First-principles data

CsK₂PuO₅ (Immm); r²SCAN; magnetic moment 0.00 μB/atom
FeCoPdPt (I4̄m2); r²SCAN; magnetic moment 1.50 μB/atom
CoRh2Ir2 (Immm); r²SCAN; magnetic moment 0.00 μB/atom
Ti₆InSn (Amm2); r²SCAN; magnetic moment 0.00 μB/atom
quadruple perovskite EuCu₃Mn₄O₁₂; r2SCAN+U; magnetic moment 0.18 μB/atom
SrMn(SO₄)₂ (R3̄); r2SCAN+U; magnetic moment 0.42 μB/atom
RbPb₂PuCl₈ (Pmmm); r2SCAN+rVV10; magnetic moment 0.42 μB/atom
VSi₂O₆ (C2/c); r2SCAN+U; magnetic moment 0.11 μB/atom